Simulation summary

Task: estimate the DFT-r2SCAN result for orthorhombic Ca2MgIn3 (Fmmm, orthorhombic).
Answer: reflectance (λ = 450 nm) 57 %, reflectance (λ = 550 nm) 63 %, reflectance (λ = 633 nm) 63 % and reflectance (λ = 650 nm) 63 %

Q: What does DFT-r2SCAN give for tetragonal Sc2Ir5InB2 (P4/mbm, tetragonal)?
A: The reflectance (λ = 450 nm) is 47 %, the reflectance (λ = 550 nm) is 53 %, the reflectance (λ = 633 nm) is 51 % and the reflectance (λ = 650 nm) is 51 %.

Task: estimate the DFT-r2SCAN result for monoclinic Y3Pd2Ge4 (C2/m, monoclinic).
Answer: reflectance (λ = 450 nm) 46 %, reflectance (λ = 550 nm) 46 %, reflectance (λ = 633 nm) 48 % and reflectance (λ = 650 nm) 48 %

Task: estimate the DFT-r2SCAN result for BaAu2Ga2Sn (P-3m1).
Answer: reflectance (λ = 450 nm) 62 %, reflectance (λ = 550 nm) 65 %, reflectance (λ = 633 nm) 68 % and reflectance (λ = 650 nm) 69 %

Task: estimate the DFT-r2SCAN result for Pd4Au3Bi (I4/mmm).
Answer: reflectance (λ = 450 nm) 53 %, reflectance (λ = 550 nm) 59 %, reflectance (λ = 633 nm) 62 % and reflectance (λ = 650 nm) 62 %

Task: estimate the DFT-r2SCAN result for Ir6CuGa5 (Cmmm).
Answer: reflectance (λ = 450 nm) 45 %, reflectance (λ = 550 nm) 47 %, reflectance (λ = 633 nm) 49 % and reflectance (λ = 650 nm) 49 %

Q: What does DFT-r2SCAN give for HoPd2Sn (Fm-3m)?
A: The reflectance (λ = 450 nm) is 25 %, the reflectance (λ = 550 nm) is 56 %, the reflectance (λ = 633 nm) is 58 % and the reflectance (λ = 650 nm) is 59 %.

Task: estimate the DFT-r2SCAN result for rhombohedral La2Y2In (R-3m, rhombohedral).
Answer: reflectance (λ = 450 nm) 64 %, reflectance (λ = 550 nm) 64 %, reflectance (λ = 633 nm) 64 % and reflectance (λ = 650 nm) 63 %

Q: What does DFT-r2SCAN give for cubic Zr4Re2N (Fd-3m, cubic)?
A: The reflectance (λ = 450 nm) is 54 %, the reflectance (λ = 550 nm) is 59 %, the reflectance (λ = 633 nm) is 60 % and the reflectance (λ = 650 nm) is 61 %.

Q: What does DFT-r2SCAN give for YAg2Al2 (I4/mmm)?
A: The reflectance (λ = 450 nm) is 48 %, the reflectance (λ = 550 nm) is 47 %, the reflectance (λ = 633 nm) is 51 % and the reflectance (λ = 650 nm) is 55 %.

Q: What does DFT-r2SCAN give for cubic ReTcO6 (Fm-3m, cubic)?
A: The reflectance (λ = 450 nm) is 33 %, the reflectance (λ = 550 nm) is 12 %, the reflectance (λ = 633 nm) is 9 % and the reflectance (λ = 650 nm) is 31 %.

Task: estimate the DFT-r2SCAN result for tetragonal CaRhZnGa2 (I-4m2, tetragonal).
Answer: reflectance (λ = 450 nm) 42 %, reflectance (λ = 550 nm) 58 %, reflectance (λ = 633 nm) 60 % and reflectance (λ = 650 nm) 62 %

Task: estimate the DFT-r2SCAN result for Sr2Au3ZnIn4 (P-4m2).
Answer: reflectance (λ = 450 nm) 51 %, reflectance (λ = 550 nm) 70 %, reflectance (λ = 633 nm) 70 % and reflectance (λ = 650 nm) 69 %

Q: What does DFT-r2SCAN give for Mn2NiIr (I-4m2)?
A: The reflectance (λ = 450 nm) is 59 %, the reflectance (λ = 550 nm) is 60 %, the reflectance (λ = 633 nm) is 64 % and the reflectance (λ = 650 nm) is 64 %.

Q: What does DFT-r2SCAN give for tetragonal Nb2Ru5GaSi2 (P4/mbm, tetragonal)?
A: The reflectance (λ = 450 nm) is 51 %, the reflectance (λ = 550 nm) is 49 %, the reflectance (λ = 633 nm) is 54 % and the reflectance (λ = 650 nm) is 54 %.

Task: estimate the DFT-r2SCAN result for orthorhombic ScPt4 (Imma, orthorhombic).
Answer: reflectance (λ = 450 nm) 57 %, reflectance (λ = 550 nm) 59 %, reflectance (λ = 633 nm) 63 % and reflectance (λ = 650 nm) 64 %

Task: estimate the DFT-r2SCAN result for SrMg9Pd3 (C2/m).
Answer: reflectance (λ = 450 nm) 62 %, reflectance (λ = 550 nm) 76 %, reflectance (λ = 633 nm) 81 % and reflectance (λ = 650 nm) 81 %

Q: What does DFT-r2SCAN give for orthorhombic CaPd5Sn3 (Cmcm, orthorhombic)?
A: The reflectance (λ = 450 nm) is 53 %, the reflectance (λ = 550 nm) is 60 %, the reflectance (λ = 633 nm) is 63 % and the reflectance (λ = 650 nm) is 63 %.

Task: estimate the DFT-r2SCAN result for cubic WCrFeAl (F-43m, cubic).
Answer: reflectance (λ = 450 nm) 57 %, reflectance (λ = 550 nm) 56 %, reflectance (λ = 633 nm) 56 % and reflectance (λ = 650 nm) 56 %

Task: estimate the DFT-r2SCAN result for orthorhombic Pd3AuSn (Cmcm, orthorhombic).
Answer: reflectance (λ = 450 nm) 50 %, reflectance (λ = 550 nm) 56 %, reflectance (λ = 633 nm) 61 % and reflectance (λ = 650 nm) 62 %

Q: What does DFT-r2SCAN give for tetragonal MnRuIr2 (I4/mmm, tetragonal)?
A: The reflectance (λ = 450 nm) is 68 %, the reflectance (λ = 550 nm) is 68 %, the reflectance (λ = 633 nm) is 67 % and the reflectance (λ = 650 nm) is 67 %.

Q: What does DFT-r2SCAN give for Sr3Al2Ge2 (C2/m)?
A: The reflectance (λ = 450 nm) is 43 %, the reflectance (λ = 550 nm) is 42 %, the reflectance (λ = 633 nm) is 41 % and the reflectance (λ = 650 nm) is 41 %.

Q: What does DFT-r2SCAN give for tetragonal Mg4Pd5Bi (P4/mmm, tetragonal)?
A: The reflectance (λ = 450 nm) is 55 %, the reflectance (λ = 550 nm) is 62 %, the reflectance (λ = 633 nm) is 68 % and the reflectance (λ = 650 nm) is 69 %.

Task: estimate the DFT-r2SCAN result for Hf3Cu4Sn2 (P-62m).
Answer: reflectance (λ = 450 nm) 50 %, reflectance (λ = 550 nm) 52 %, reflectance (λ = 633 nm) 54 % and reflectance (λ = 650 nm) 54 %

Task: estimate the r²SCAN+rVV10 result for cubic antiperovskite Ba3SnO.
Answer: reflectance (λ = 450 nm) 32 %, reflectance (λ = 550 nm) 39 %, reflectance (λ = 633 nm) 40 % and reflectance (λ = 650 nm) 39 %

Q: What does DFT-r2SCAN give for tetragonal YSc2AuN (P4/mmm, tetragonal)?
A: The reflectance (λ = 450 nm) is 39 %, the reflectance (λ = 550 nm) is 42 %, the reflectance (λ = 633 nm) is 41 % and the reflectance (λ = 650 nm) is 41 %.

Task: estimate the DFT-r2SCAN result for tetragonal Ba2SbO2Se2 (I4/mmm, tetragonal).
Answer: reflectance (λ = 450 nm) 25 %, reflectance (λ = 550 nm) 21 %, reflectance (λ = 633 nm) 21 % and reflectance (λ = 650 nm) 21 %

Task: estimate the DFT-r2SCAN result for orthorhombic Sc2Al3 (Fdd2, orthorhombic).
Answer: reflectance (λ = 450 nm) 48 %, reflectance (λ = 550 nm) 50 %, reflectance (λ = 633 nm) 58 % and reflectance (λ = 650 nm) 59 %

Task: estimate the DFT-r2SCAN result for hexagonal Hf4InC2S (P-6m2, hexagonal).
Answer: reflectance (λ = 450 nm) 43 %, reflectance (λ = 550 nm) 47 %, reflectance (λ = 633 nm) 49 % and reflectance (λ = 650 nm) 49 %

Q: What does DFT-r2SCAN give for orthorhombic La3Pd4Ge4 (Immm, orthorhombic)?
A: The reflectance (λ = 450 nm) is 38 %, the reflectance (λ = 550 nm) is 37 %, the reflectance (λ = 633 nm) is 42 % and the reflectance (λ = 650 nm) is 44 %.

Task: estimate the DFT-r2SCAN result for monoclinic Sc3Ag2Al4 (C2/m, monoclinic).
Answer: reflectance (λ = 450 nm) 39 %, reflectance (λ = 550 nm) 48 %, reflectance (λ = 633 nm) 53 % and reflectance (λ = 650 nm) 54 %

Task: estimate the DFT-r2SCAN result for cubic ScRh2Al (Fm-3m, cubic).
Answer: reflectance (λ = 450 nm) 41 %, reflectance (λ = 550 nm) 48 %, reflectance (λ = 633 nm) 60 % and reflectance (λ = 650 nm) 60 %